Computed values

the gas-phase DEA reaction MoOBr₄ + e⁻ → MoBr₄ + O⁻ was studied in CCSD(T)//ωB97X-D3(BJ) (remark: not checked against measurements; some of this molecule's thresholds have a large triples correction), where its thermochemical onset at 0 K equals 3.33 eV.
Within r²SCAN, an O atom (bonded to 1 In and 3 Zn; 3.54 Å from the defect) at an O vacancy (charge +2; the missing O was bonded to 3 In and 1 Zn; nearest metals In at 2.0 Å, In at 2.2 Å, In at 2.6 Å, Zn at 2.8 Å and Zn at 2.9 Å) in amorphous In-Zn oxide (In:Zn = 1:3) (remark: not checked against measurements; a learned potential made the glass; includes a lasting rearrangement of the glass; without the cell's charged background, about 0.2 eV higher per unit of positive charge; with the core hole its sign may differ) is found to have an initial-state oxygen 1s core-electron binding energy minus its mean value in the film without defects of 0.00 eV and an initial-state oxygen 1s core-electron binding energy minus that of the same atom without the defect of 0.01 eV.